Q: What does PET-OMAD-S (machine-learned potential) give for a substitutional lead impurity at the indium site (PbIn) (site 7 of 7) in In₇P₂As₄Sb (Cm) (1 in 21)?
A: The substitution energy is 1.06 eV.

Task: estimate the r²SCAN+SOC result for a substitutional antimony impurity at the scandium site (SbSc) in ScZrN₂ (P4/mmm) (1 in 8).
Answer: substitution energy 7.81 eV

Task: estimate the r²SCAN+SOC result for a substitutional magnesium impurity at the zinc site (MgZn) in BaZn₃P₃ (Pm-3n) (1 in 12) (remark: doubtful: it includes the strain energy of another functional's geometry).
Answer: substitution energy -0.32 eV

Task: estimate the optB88-vdW result for a substitutional sodium impurity at the zinc site (NaZn) in rock-salt zinc(II) oxide (1 in 27) (remark: doubtful: it includes the strain energy of another functional's geometry).
Answer: substitution energy 0.29 eV

Task: estimate the HSE06 result for a substitutional phosphorus impurity at the selenium site (PSe) in Ni₃Bi₂Se₂ (I2₁3) (1 in 8) (remark: doubtful: it includes the strain energy of another functional's geometry).
Answer: substitution energy 0.58 eV

Q: What does PBEsol give for a substitutional platinum impurity at the iron site (PtFe) in L12 FePd₃ (Pm-3m) (1 in 8) (remark: doubtful)?
A: The substitution energy is 0.10 eV.

Q: What does r2SCAN give for a substitutional antimony impurity at the titanium site (SbTi) in LiNbO3-type magnesium metatitanate (1 in 8)?
A: The substitution energy is 6.60 eV.

Q: What does r²SCAN+rVV10 give for Al substituting for Ga in AgGaO2 (Pna21) (1 in 8)?
A: The substitution energy is -3.02 eV.